Calculated properties

* gas-phase silyl group transfer between InCl₃ and Si₂H₆ producing In(SiH₃)Cl₂ and SiH₃Cl: transition-state theory with Eckart tunneling on ωB97M-V//ωB97X-D3(BJ) (remark: not checked against measurements) log10 of the per-collision reaction probability at 100 °C in the high-pressure limit -19.4, log10 of the per-collision reaction probability at 200 °C in the high-pressure limit -16.3, log10 of the per-collision reaction probability at 300 °C in the high-pressure limit -14.3, log10 of the per-collision reaction probability at 400 °C in the high-pressure limit -12.9
* the gas-phase ligand exchange Al(CH3)2Cl + SiH2Cl2 → Al(CH3)Cl2 + SiH2ClCH3: transition-state theory with Eckart tunneling on ωB97M-V//ωB97X-D3(BJ) (remark: not checked against measurements) log10 of the per-collision reaction probability at 100 °C in the high-pressure limit -16.8, log10 of the per-collision reaction probability at 200 °C in the high-pressure limit -14.5, log10 of the per-collision reaction probability at 300 °C in the high-pressure limit -13.0, log10 of the per-collision reaction probability at 400 °C in the high-pressure limit -12.0
* clean molybdenum (110) surface, reaction MoOCl4 → MoOCl3* + Cl* at a full inhibitor layer of ethanol (bound by EtOH → C2H5O* + ½ H2; 5.9 per nm²), less one molecule per cell,, 1.54 nm² cell, gas at 10 Pa: transition-state theory on rev-vdW-DF2//r2SCAN+rVV10 (remark: not checked against measurements; an upper limit; the inhibitors move aside, over an unknown barrier; the reference layer relaxed to a lower form; with estimated vibrations) log10 of the fraction of impinging molecules that react at 400 °C 0.0
* gas-phase oxidative addition Pt(CH3)2(cod) + Si2H6 → Pt(SiH3)2(CH3)2(cod), cod: 1,5-cyclooctadiene: transition-state theory with Eckart tunneling on ωB97M-V//ωB97X-D3(BJ) (remark: this method missed its lab check on rates; may be far slower at low pressure) log10 of the per-collision reaction probability at 100 °C in the high-pressure limit -16.4, log10 of the per-collision reaction probability at 200 °C in the high-pressure limit -14.3, log10 of the per-collision reaction probability at 300 °C in the high-pressure limit -12.9, log10 of the per-collision reaction probability at 400 °C in the high-pressure limit -11.9
* gas-phase silyl group transfer between TaF₅ and SiHCl₃ producing Ta(SiCl₃)F₄ and HF: transition-state theory with Eckart tunneling on ωB97M-V//ωB97X-D3(BJ) (remark: not checked against measurements) log10 of the per-collision reaction probability at 100 °C in the high-pressure limit -30.3, log10 of the per-collision reaction probability at 200 °C in the high-pressure limit -25.0, log10 of the per-collision reaction probability at 300 °C in the high-pressure limit -21.6, log10 of the per-collision reaction probability at 400 °C in the high-pressure limit -19.2
* gas-phase reaction HfCp2Cl2 + Si(OH)(CH3)(OSiH3)2 → Hf(OSi(CH3)(OSiH3)2)Cp2Cl + HCl, second reactant: a molecular model of a silanol beside a methyl; surface modeled: a low-k organosilicate: transition-state theory with Eckart tunneling on ωB97M-V//ωB97X-D3(BJ) (remark: not checked against measurements; overstated, as the saddle lies below the reactants) log10 of the per-collision reaction probability at 100 °C in the high-pressure limit -6.8, log10 of the per-collision reaction probability at 200 °C in the high-pressure limit -7.1, log10 of the per-collision reaction probability at 300 °C in the high-pressure limit -7.3, log10 of the per-collision reaction probability at 400 °C in the high-pressure limit -7.5
* the gas-phase reaction HfCpCl3 + Si(NH2)3 → HfCpCl2 + SiCl(NH2)3, second reactant: a molecular model of a K centre, which is a threefold Si with an unpaired electron; surface modeled: silicon nitride: transition-state theory with Eckart tunneling on ωB97M-V//ωB97X-D3(BJ) (remark: not checked against measurements; another of the model's groups binds in the highest saddle, which may lie too low; a far lower saddle may exist; overstated, as the saddle lies below the reactants; strong spin-orbit coupling is left out) log10 of the per-collision reaction probability at 100 °C in the high-pressure limit -5.8, log10 of the per-collision reaction probability at 200 °C in the high-pressure limit -6.2, log10 of the per-collision reaction probability at 300 °C in the high-pressure limit -6.5, log10 of the per-collision reaction probability at 400 °C in the high-pressure limit -6.7
* the gas-phase reaction HfCl4 + Si(OH)(OSiH3)3 → Hf(OH)Cl3 + SiCl(OSiH3)3, second reactant: a molecular model of a lone silanol; surface modeled: silica: transition-state theory with Eckart tunneling on ωB97M-V//ωB97X-D3(BJ) (remark: not checked against measurements; another of the model's groups binds in the highest saddle, which may lie too low; overstated, as the saddle lies below the reactants) log10 of the per-collision reaction probability at 100 °C in the high-pressure limit -9.2, log10 of the per-collision reaction probability at 200 °C in the high-pressure limit -8.9, log10 of the per-collision reaction probability at 300 °C in the high-pressure limit -8.6, log10 of the per-collision reaction probability at 400 °C in the high-pressure limit -8.4
* gas-phase reaction Al(CH3CH(CH3)O)(CH3)2 + Si(OCH3)(OSiH3)3 → Al(OSi(OSiH3)3)(CH3)2 + CH3CH(CH3)OCH3, second reactant: a molecular model of a methoxy group; surface modeled: silica: transition-state theory with Eckart tunneling on ωB97M-V//ωB97X-D3(BJ) (remark: not checked against measurements) log10 of the per-collision reaction probability at 100 °C in the high-pressure limit -25.7, log10 of the per-collision reaction probability at 200 °C in the high-pressure limit -22.1, log10 of the per-collision reaction probability at 300 °C in the high-pressure limit -19.7, log10 of the per-collision reaction probability at 400 °C in the high-pressure limit -17.9
* gas-phase ligand substitution of Co(CH₂CHCH₂)(CO)₃ with SiH₃N(CH₃)₂, giving Co(N(CH₃)₂)(CO)₃ and releasing SiH₃CH₂CHCH₂: transition-state theory with Eckart tunneling on ωB97M-V//ωB97X-D3(BJ) (remark: not checked against measurements; needs a change of spin, so may be far slower) log10 of the fraction of collisions that react via the triplet pathway at 100 °C in the high-pressure limit -28.1, log10 of the fraction of collisions that react via the triplet pathway at 200 °C in the high-pressure limit -23.2, log10 of the fraction of collisions that react via the triplet pathway at 300 °C in the high-pressure limit -20.0, log10 of the fraction of collisions that react via the triplet pathway at 400 °C in the high-pressure limit -17.8
* a-Si₃N₄ with 4.3 NH₂/nm² and 4.3 NH/nm², reaction RuO4 → RuO4* (in which the surface's Si-N bond parts), 1.16 nm² cell, gas at 10 Pa: transition-state theory on r2SCAN+rVV10 (remark: this method missed its lab check on sticking probabilities; an unconfirmed saddle; its edge-sharing tetrahedra may be unusually reactive; one patch of a glass that a learned potential made; the slab has a lower form; with estimated vibrations) log10 of the fraction of impinging molecules that react at 250 °C -9.2
* the gas-phase addition RuOF4 + NH3 → Ru(NH2)(OH)F4: transition-state theory with Eckart tunneling on ωB97M-V//ωB97X-D3(BJ) (remark: not checked against measurements; spin-contaminated; needs a change of spin, so may be far slower; may be far slower at low pressure) log10 of the fraction of collisions that react via the triplet pathway at 100 °C in the high-pressure limit -16.1, log10 of the fraction of collisions that react via the triplet pathway at 200 °C in the high-pressure limit -13.7, log10 of the fraction of collisions that react via the triplet pathway at 300 °C in the high-pressure limit -11.9, log10 of the fraction of collisions that react via the triplet pathway at 400 °C in the high-pressure limit -10.6
* bimolecular oxidative-addition reaction between Co(CO)₃(g) and HI(g) producing CoHI(CO)₃(g): transition-state theory with Eckart tunneling on ωB97M-V//ωB97X-D3(BJ) (remark: this method missed its lab check on rates; overstated, as the saddle lies below the reactants; may be far slower at low pressure) log10 of the per-collision reaction probability at 100 °C in the high-pressure limit -0.5, log10 of the per-collision reaction probability at 200 °C in the high-pressure limit -1.0, log10 of the per-collision reaction probability at 300 °C in the high-pressure limit -1.4, log10 of the per-collision reaction probability at 400 °C in the high-pressure limit -1.6
* clean copper (111) surface, reaction Hf(NO3)4 → HfN4O12* (with its ring open) at a full inhibitor layer of acetylacetone (enol) (bound by Hacac → C5H7O2* + ½ H2; 2.7 per nm²), less one molecule per cell,, 1.48 nm² cell, gas at 10 Pa: transition-state theory on optB88-vdW//r2SCAN+rVV10 (remark: not checked against measurements; an upper limit; with estimated vibrations) log10 of the fraction of impinging molecules that react at 250 °C 0.0
* the gas-phase ligand exchange TiCpCl3 + Al(CH3)3 → Ti(CH3)CpCl2 + Al(CH3)2Cl: transition-state theory with Eckart tunneling on ωB97M-V//ωB97X-D3(BJ) (remark: not checked against measurements; overstated, as the saddle lies below the reactants) log10 of the per-collision reaction probability at 100 °C in the high-pressure limit -7.8, log10 of the per-collision reaction probability at 200 °C in the high-pressure limit -7.7, log10 of the per-collision reaction probability at 300 °C in the high-pressure limit -7.6, log10 of the per-collision reaction probability at 400 °C in the high-pressure limit -7.6
* WF₆ + HN(CH₃)₂ → W(N(CH₃)₂)F₅ + HF (protonolysis, gas phase): transition-state theory with Eckart tunneling on ωB97M-V//ωB97X-D3(BJ) (remark: this method missed its lab check on rates) log10 of the per-collision reaction probability at 100 °C in the high-pressure limit -17.1, log10 of the per-collision reaction probability at 200 °C in the high-pressure limit -14.6, log10 of the per-collision reaction probability at 300 °C in the high-pressure limit -12.9, log10 of the per-collision reaction probability at 400 °C in the high-pressure limit -11.7
* pristine (100) surface of TiN, reaction Ru(chd)(CO)3 → C9H7O3Ru* + H* (by C-H scission, on the surface's metal atoms; Ru(chd)(CO)3 = tricarbonyl(1,3-cyclohexadiene)ruthenium) at a full inhibitor layer of butanethiol (bound by BuSH → C4H9S* + ½ H2; 5.6 per nm²), 1.78 nm² cell, gas at 10 Pa: transition-state theory on rev-vdW-DF2//r2SCAN+rVV10 (remark: not checked against measurements; from a constrained structure, not a true saddle; the inhibitors move aside, over an unknown barrier; the reference layer relaxed to a lower form; with estimated vibrations) log10 of the fraction of impinging molecules that react at 250 °C -56.3
* gas-phase reaction HfCl4 + SiF(OH)(OSiH3)2 → Hf(OSiF(OSiH3)2)Cl3 + HCl, second reactant: a molecular model of a silanol beside a fluoride; surface modeled: silica: transition-state theory with Eckart tunneling on ωB97M-V//ωB97X-D3(BJ) (remark: not checked against measurements; another of the model's groups binds in the highest saddle, which may lie too low; overstated, as the saddle lies below the reactants) log10 of the per-collision reaction probability at 100 °C in the high-pressure limit -5.6, log10 of the per-collision reaction probability at 200 °C in the high-pressure limit -5.9, log10 of the per-collision reaction probability at 300 °C in the high-pressure limit -6.1, log10 of the per-collision reaction probability at 400 °C in the high-pressure limit -6.2
* the gas-phase silylation Al(CH3)3 + SiH4 → Al(SiH3)(CH3)2 + CH4: transition-state theory with Eckart tunneling on ωB97M-V//ωB97X-D3(BJ) (remark: not checked against measurements) log10 of the per-collision reaction probability at 100 °C in the high-pressure limit -22.4, log10 of the per-collision reaction probability at 200 °C in the high-pressure limit -18.5, log10 of the per-collision reaction probability at 300 °C in the high-pressure limit -15.8, log10 of the per-collision reaction probability at 400 °C in the high-pressure limit -13.9
* a-WO₃ with 4.1 OH/nm² (W native oxide model), reaction O-H* + HfCp(NMe2)3 → O-Hf(C5H5)(NMe2)2* + HNMe2 (HfCp(NMe2)3 = (cyclopentadienyl)tris(dimethylamido)hafnium), 1.46 nm² cell, gas at 10 Pa: transition-state theory on r2SCAN+rVV10 (remark: this method missed its lab check on sticking probabilities; an upper limit; no saddle was found; one patch of a glass that a learned potential made) log10 of the fraction of impinging molecules that react at 250 °C 0.0
* formation of Hf(N(CH₃)₂)3(SiH₃) and HN(CH₃)₂ from Hf(N(CH₃)₂)4 and SiH₄ in the gas phase: transition-state theory with Eckart tunneling on ωB97M-V//ωB97X-D3(BJ) (remark: not checked against measurements) log10 of the per-collision reaction probability at 100 °C in the high-pressure limit -19.4, log10 of the per-collision reaction probability at 200 °C in the high-pressure limit -16.1, log10 of the per-collision reaction probability at 300 °C in the high-pressure limit -13.9, log10 of the per-collision reaction probability at 400 °C in the high-pressure limit -12.3
* the gas-phase addition Ta((CH3)3CN)(N(CH3)2)3 + BH3 → TaH(BH2NC(CH3)3)(N(CH3)2)3: transition-state theory with Eckart tunneling on ωB97M-V//ωB97X-D3(BJ) (remark: not checked against measurements; in ωB97M-V at 300 °C it's limited by collisions, so only an upper bound; part of the path wasn't followed, so the barrier may be higher; overstated, as the saddle lies below the reactants; may be far slower at low pressure; the pair may be trapped as a complex) log10 of the per-collision reaction probability at 100 °C in the high-pressure limit 0.0, log10 of the per-collision reaction probability at 200 °C in the high-pressure limit 0.0, log10 of the per-collision reaction probability at 300 °C in the high-pressure limit 0.0, log10 of the per-collision reaction probability at 400 °C in the high-pressure limit 0.0
* clean TiSi₂(001) with the C54 structure, reaction Ru(tmm)(CO)3 → Ru(CO)3* + tmm* (Ru(tmm)(CO)3 = tricarbonyl(trimethylenemethane)ruthenium) at a full inhibitor layer of bis(dimethylamino)dimethylsilane (bound by SiMe2(NMe2)2 → SiC4H12N* + C2H6N*; 1.3 per nm²), less one molecule per cell,, 1.57 nm² cell, gas at 10 Pa: transition-state theory on r2SCAN+rVV10 (remark: not checked against measurements; an upper limit; the slab has a lower form; with estimated vibrations) log10 of the fraction of impinging molecules that react at 250 °C 0.0
* vapor-phase ligand metathesis of HfCl₄ with SiH₂Cl₂ giving HfHCl₃ and SiHCl₃: transition-state theory with Eckart tunneling on ωB97M-V//ωB97X-D3(BJ) (remark: not checked against measurements; a lower saddle may exist) log10 of the per-collision reaction probability at 100 °C in the high-pressure limit -20.5, log10 of the per-collision reaction probability at 200 °C in the high-pressure limit -17.4, log10 of the per-collision reaction probability at 300 °C in the high-pressure limit -15.3, log10 of the per-collision reaction probability at 400 °C in the high-pressure limit -13.9
* vapor-phase ligand metathesis of MoCl₅ with SiH₂I₂ giving MoCl₄I and SiH₂ClI: transition-state theory with Eckart tunneling on ωB97M-V//ωB97X-D3(BJ) (remark: not checked against measurements) log10 of the per-collision reaction probability at 100 °C in the high-pressure limit -15.3, log10 of the per-collision reaction probability at 200 °C in the high-pressure limit -13.5, log10 of the per-collision reaction probability at 300 °C in the high-pressure limit -12.2, log10 of the per-collision reaction probability at 400 °C in the high-pressure limit -11.3
* a-SiO₂ with a surface OH coverage of 4.1 per nm², reaction O-H* + Zr(NMe2)4 → O-Zr(NMe2)3* + HNMe2 (with further changes of bonds; Zr(NMe2)4 = tetrakis(dimethylamido)zirconium), 1.45 nm² cell, gas at 10 Pa: transition-state theory on r2SCAN+rVV10 (remark: this method missed its lab check on sticking probabilities; an upper limit; no saddle was found; one patch of a glass that a learned potential made; the slab has a lower form) log10 of the fraction of impinging molecules that react at 250 °C 0.0
* the gas-phase ligand exchange NbF5 + SiH(CH3)3 → NbHF4 + SiF(CH3)3: transition-state theory with Eckart tunneling on ωB97M-V//ωB97X-D3(BJ) (remark: not checked against measurements) log10 of the per-collision reaction probability at 100 °C in the high-pressure limit -12.2, log10 of the per-collision reaction probability at 200 °C in the high-pressure limit -10.7, log10 of the per-collision reaction probability at 300 °C in the high-pressure limit -9.8, log10 of the per-collision reaction probability at 400 °C in the high-pressure limit -9.1
* gas-phase silylation Ru(Me-amd)2(CO)2 + Si2H6 → Ru(Me-amd)(SiH3)(CO)2 + SiH3N(C(CH3)(NCH3))(CH3), Me-amd: N,N'-dimethylacetamidinate: transition-state theory with Eckart tunneling on ωB97M-V//ωB97X-D3(BJ) (remark: not checked against measurements) log10 of the per-collision reaction probability at 100 °C in the high-pressure limit -21.7, log10 of the per-collision reaction probability at 200 °C in the high-pressure limit -18.6, log10 of the per-collision reaction probability at 300 °C in the high-pressure limit -16.5, log10 of the per-collision reaction probability at 400 °C in the high-pressure limit -15.0
* Al(CH₃)₃ + (CH₃)₃CNH₂ → Al((CH₃)₃CNH)(CH₃)₂ + CH₄ (protonolysis, gas phase): transition-state theory with Eckart tunneling on ωB97M-V//ωB97X-D3(BJ) (remark: this method missed its lab check on rates) log10 of the per-collision reaction probability at 100 °C in the high-pressure limit -7.8, log10 of the per-collision reaction probability at 200 °C in the high-pressure limit -7.5, log10 of the per-collision reaction probability at 300 °C in the high-pressure limit -7.2, log10 of the per-collision reaction probability at 400 °C in the high-pressure limit -6.9
* a-TiO₂ with a surface OH coverage of 4.1 per nm², reaction C5H7O2* + H2 → Hacac + H* at a full inhibitor layer of acetylacetone (enol) (bound by Hacac + OH* → C5H7O2* + H2O; 2.0 per nm²), 1.46 nm² cell, gas at 10 Pa: transition-state theory on r2SCAN+rVV10 (remark: this method missed its lab check on layers' densities and losses; one patch of a glass that a learned potential made) log10 of the fraction of impinging molecules that react at 250 °C -19.3
* the gas-phase addition MoO2Cl2 + NH3 → Mo(NH2O)(OH)Cl2: transition-state theory with Eckart tunneling on ωB97M-V//ωB97X-D3(BJ) (remark: not checked against measurements; spin-contaminated; part of the path wasn't followed, so the barrier may be higher; needs a change of spin, so may be far slower; may be far slower at low pressure) log10 of the per-collision reaction probability for the singlet pathway at 100 °C in the high-pressure limit -45.5, log10 of the per-collision reaction probability for the singlet pathway at 200 °C in the high-pressure limit -36.9, log10 of the per-collision reaction probability for the singlet pathway at 300 °C in the high-pressure limit -31.3, log10 of the per-collision reaction probability for the singlet pathway at 400 °C in the high-pressure limit -27.3
* TiF₄ + (CH₃)₃CNH₂ → Ti((CH₃)₃CNH)F₃ + HF (protonolysis, gas phase): transition-state theory with Eckart tunneling on ωB97M-V//ωB97X-D3(BJ) (remark: this method missed its lab check on rates) log10 of the per-collision reaction probability at 100 °C in the high-pressure limit -14.1, log10 of the per-collision reaction probability at 200 °C in the high-pressure limit -12.2, log10 of the per-collision reaction probability at 300 °C in the high-pressure limit -11.0, log10 of the per-collision reaction probability at 400 °C in the high-pressure limit -10.1